| Compound | Space group | System | Functional | Result |
|---|---|---|---|---|
| Cs2CdZnP2 | P-6m2 | - | GGA-PBEsol | elastic stiffness coefficient c$_{33}$ 51.73 GPa; elastic stiffness coefficient c$_{44}$ 14.76 GPa; Poisson's ratio (Hill) 0.241; longitudinal wave velocity of the polycrystalline aggregate 3.673 km s⁻¹; S-wave velocity of the polycrystalline material 2.144 km s⁻¹; Θ$_D$ (elastic) 228.5 K |
| Cd$_3$ZnSe$_2$Te$_2$ | P3m1, trigonal | - | DFT-LDA | atomic volume 28.7 A^3/atom |
| RhPt$_3$Zn$_4$ | P4/mmm, tetragonal | under +3% shear between [100] and [001] | r²SCAN | computed E$_{gap}$ 0.00 eV |
| MnSc$_2$S$_2$Se$_2$ | P1, triclinic | - | HSE | cell length a 5.744 Å; length of lattice vector b 5.802 Å; unit-cell edge length c 7.100 Å; volumetric mass density 3.129 g cm⁻³; ⟨d$_{NN}$⟩ 2.479 Å; average distance between Sc and its 4 nearest neighbours 2.508 Å |